DFT results

Within optB88-vdW on rev-vdW-DF2 geometries, an ordered monolayer of the carboxylic acid C7H6O2 (R-COOH → RCOO* + ½ H2, R = phenyl) on bare Cu(100) (remark: this kind of calculation missed its lab check) is found to have a packing density with the lowest energy per molecule (out of 3.94, 4.51 and 5.26) of 5.26 molecules/nm².
A substitutional Nb impurity (Nb_Si) in c-silicon (charge 0, spin 1/2, about D2d symmetry, nucleus: Si with 4 Si at 2.35 to 2.36 Å, 3.84 Å from the atom with the most spin, mean of 4 alike) was studied in PBEsol on HSE06 geometries (remark: the isotropic part lacks core polarization), where its isotropic ²⁹Si hyperfine coupling a equals -1.05 MHz and its axial ²⁹Si hyperfine coupling b (A∥ = a + 2b) equals 0.30 MHz.
Within RPBE//r2SCAN+rVV10, the reaction Al* + 3 F* + 2 pyridine(g) → Al vacancy + AlF3(py)2(g) (py = pyridine) at a top Al atom (originally bonded to 2 O and 2 F) on non-crystalline Al2O3 with 7.2 F atoms per square nanometre (1.11 nm² supercell) (remark: not checked against measurements; one patch of a glass that a learned potential made; the surface is metastable, as it has a lower form) is found to have an overall reaction energy per atom removed of -0.18 eV.
The ligand transfer F* + AlCl(CH3)2 → CH3* + AlFCl(CH3), which hands CH3 to a top Al atom (originally bonded to 4 F and 2 O) on amorphous AlOF (a-AlOF) (1.39 nm² supercell) was studied in rev-vdW-DF2//r2SCAN+rVV10 (remark: r2SCAN+rVV10 missed its lab check on barriers; a higher saddle may lie on the way; a lower path may exist; one site of one small amorphous model; other bonds change too; the barrier may be largely the molecule's release from another site; the starting site has a lower form), where its activation barrier (from the adsorbed state) equals 2.20 eV.
Within ωB97X-D3(BJ), the InCl3 + SiHCl3 → In(SiCl3)Cl2 + HCl silylation transition state in the gas phase (on the singlet surface) is found to have a H-Cl distance (forming bond) of 1.56 Å and a H-Cl Mayer bond order (forming bond) of 0.47.
tetragonal (P42/nmc) ZrO2 with La on 12.5% of the cation sites, Ge on 6.25% of the cation sites and compensating vacancies on 3.12% of the O sites (stress-free, one quasi-random Zr26La4Ge2O62 cell) was studied in r2SCAN+rVV10 (remark: not checked against measurements; the tetragonal cell is distorted, and is tetragonal only on average), where its Hill bulk modulus equals 191 GPa and its Hill shear modulus equals 55 GPa.
C replacing Si (C_Si) in β-silicon nitride in P6_3/m (charge +1, Cs symmetry, local vibrational mode: the 2nd highest of 2) was studied in HSE06 at r2SCAN's lattice, where its harmonic wavenumber equals 1230 cm-1.
one Mo atom on suspended single-layer 1H-WS2 with one O substituting for S on the upper side was studied in RPBE on r2SCAN+rVV10 geometries (remark: not checked against measurements; from below, a trap on the path costs more to leave; assumes that the spin changes freely), where its barrier to pass through the sheet from where it lands (from above) equals 3.39 eV and its barrier to pass through the sheet from where it lands (from below) equals 3.32 eV.
Within ωB97M(2)//PBE0-D3(BJ), the gas-phase reaction B(OiPr)3 → BH(OiPr)2 + Me2CO (remark: not checked against measurements) is found to have a reaction enthalpy at 298 K of 172.4 kJ/mol.
Within PBE0-D3(BJ)//ωB97X-D3(BJ), gaseous Rh(NH2)2⁺ (singlet, cation of: diamidorhodium) (remark: a ground state's spin is unsure) is found to have an electronic energy of the triplet relative to the singlet of 0.03 eV and an electronic energy of the quintet relative to the singlet of 0.36 eV.
A defect pair of S replacing O and N replacing O (S_O–N_O) in wurtzite zinc oxide (charge -1, atom: Zn with 1 N at 1.90 Å, 2 O at 2.00 to 2.01 Å and 1 S at 2.27 Å, 1.9 Å from the defect) was studied in HSE06 ΔSCF on r2SCAN geometries (remark: such values missed their lab check, which had only other elements), where its core-level Zn 2p binding-energy shift (relative to the perfect crystal) equals -0.95 eV.
Within PBE0-D3(BJ)//ωB97X-D3(BJ), Mn(CO)3⁻ formation by electron attachment to gas-phase MnBr(CO)3 with loss of a neutral bromine atom (remark: not checked against measurements; the double hybrid and the other functionals disagree; a ground state's spin is unsure) is found to have a thermochemical threshold energy at 0 K of 2.01 eV.